Computed values

Task: estimate the PBEsol ΔSCF on r2SCAN+rVV10 geometries result for an N atom (bonded to 2 C and Hf; one of 2 alike) of intact adsorbed Hf(NMe2)4 on amorphous HfO2 with 6.7 OH per nm² (coverage 0.84 per nm²) (remark: not checked against measurements; one small patch, and a learned potential made the glass; at best metastable, as a reacted form is lower; a bond of the surface opens).
Answer: N 1s core-electron binding energy shift (ΔCEBE) relative to N coordinated by 2 C and one Hf in the free TDMAH molecule -0.79 eV

Task: estimate the r2SCAN ΔSCF on r2SCAN+rVV10 geometries result for an N atom (in a molecule with no bond to the surface; bonded to 2 C and Si; accepting an H bond from O) of intact adsorbed trimethyl(pyrrolidino)silane on amorphous SiO2 with 4.1 OH per nm² (coverage 0.69 per nm²) (remark: not checked against measurements; one small patch, and a learned potential made the glass; the surface is metastable, as it has a lower form; at best metastable, as a reacted form is lower).
Answer: core-level N 1s binding-energy shift (relative to N bonded to 2 C and Si in gaseous SiMe3(NC4H8)) 0.90 eV, initial-state part of the N 1s shift (relative to N bonded to 2 C and Si in gaseous SiMe3(NC4H8)) 1.70 eV and final-state (screening) part of the N 1s shift (relative to N bonded to 2 C and Si in gaseous SiMe3(NC4H8)) -0.80 eV